First-principles data

r²SCAN gives ordered Hf₀.₅Zr₁.₅P (I4mm) a resistivity times mean free path, ρλ (along c) of 21.65 10⁻¹⁶ Ω m².

HISS gives Mg₂PtAl (P6₃/mmc) a volume of 17.6 Å³ per atom.